{"compound": "a Si dangling bond (backed by two Si and one O) near the interface of Al2O3 on Si(001)", "system": "0.6 Å into the Si from interface 1, the upper (001) face of Si against Al2O3, total charge 0, reaction: Si• + NH3 → Si-NH2 + H", "method": "r2SCAN", "remark": "one path at one site in one model; the bonds that change differ from those named; the released atom ends up bonded, not free; not checked against measurements", "relative energy of the transition state (zero: separated neutral dangling bond and NH3 gas molecule) [eV]": 0.47, "final-state energy relative to the isolated neutral dangling bond and gas-phase NH3 [eV]": 0.20}
{"compound": "silicon dangling bond with three oxygen back bonds near the interface between SiO2 and the polar surfaces of 4H-SiC", "system": "4.6 Å into the amorphous SiO2 from interface 1, the Si face, (0001), of 4H-SiC against SiO2, total charge 0, reaction: Si• + NH3 → Si-NH2 + H", "method": "r2SCAN", "remark": "one path at one site in one model; the bonds that change differ from those named; not checked against measurements", "relative energy of the transition state (zero: separated neutral dangling bond and NH3 gas molecule) [eV]": 0.30, "final-state energy relative to the isolated neutral dangling bond and gas-phase NH3 [eV]": -0.12}
{"compound": "a Si dangling bond (backed by three O) near the interface of SiO2 on Si(001) (model 3)", "system": "3.6 Å into the amorphous SiO2 from interface 2, total charge 0, reaction: Si• + NH3 → Si-NH2 + H", "method": "HSE06", "remark": "one path at one site in one model; the bonds that change differ from those named; not checked against measurements", "relative energy of the transition state (zero: separated neutral dangling bond and NH3 gas molecule) [eV]": 0.36}